[an independent-particle absorption spectrum (r2SCAN+rVV10, shifted to G0W0's gap)] PtSc6Cl10 (P-1, no. 2), gap: G0W0, wavelength: 589, thickness: 30: calculated blueshift of the optical absorption onset from the electronic band gap = 0.16 eV, refractive index at 589 nm = 2.65, birefringence Δn at 589 nm = 0.374